Formula & Case & Method & Remark & Indium-115 quadrupolar coupling C_Q [MHz] & Electric-field-gradient (EFG) asymmetry η \\
\hline
low-density a-InGaZnO$_{4}$ (ρ = 5.24 g/cm³) & In atom (bonded to 6 O; 3.08 Å from the defect) at interstitial H (charge +1; as a hydroxyl; nearest metals Ga at 2.4 Å, Zn at 2.4 Å, In at 3.1 Å, Ga at 3.3 Å and Ga at 3.3 Å) & DFT (r2SCAN) & such values missed their lab check, which had only other elements; a learned potential made the glass & -198 & 0.86 \\